{"formula": "amorphous InGaZnO₄ cooled from the melt at 270 K/ps", "case": "Ga atom (bonded to 4 O; 3.36 Å from the defect) at an O vacancy (charge 0; the missing O was bonded to 2 In and 1 Ga; nearest metals In at 1.0 Å, In at 2.2 Å, Ga at 2.9 Å, Ga at 3.4 Å and Zn at 3.7 Å)", "xc": "LAK on r²SCAN geometries", "remark": "such values missed their lab check; a learned potential made the glass; the structure isn't a minimum in HSE06", "quadrupole coupling C_Q of ⁷¹Ga [MHz]": -8.0}